monoclinic Co2AgCu (010) (space group Cm, no. 8), d_slab = 3.9 Å / EAM (force field) / surface energy per unit area: 1.7 J/m2
Sr3Hg2 (space group P4/mbm), neutral Sr vacancy (4-fold site), 30-atom cell, Sr-rich / DFT-PBE / E_form: 0.9 eV
zinc-blende indium monobismuthide (110), d_slab = 9.7 Å / DFT-PBE / surface energy per unit area: 0.3 J/m2
monoclinic Bi2Sb6SeSTe10 (space group Pm, no. 6) / PBE+D3 (remark: doubtful: the gap is so narrow that the bands may be crossed or inverted) / calculated energy gap: 0.0 eV